DFT results

rhombohedral Li₆CdZn [R3̄m, no. 166], (0001) biaxial strain, ε∥ = -3.6%, ε⊥ = 0 by PBEsol => density of states within about 0.2 eV of the Fermi level 0.417 states/eV per atom, energy relative to the unstrained cell 10.20 meV/atom, mean in-plane stress, positive in tension -2.772 GPa
trigonal Mo₃Ru₆Ni [P3m1, no. 156] by r2SCAN => density of states within about 0.2 eV of the Fermi level 1.013 states/eV per atom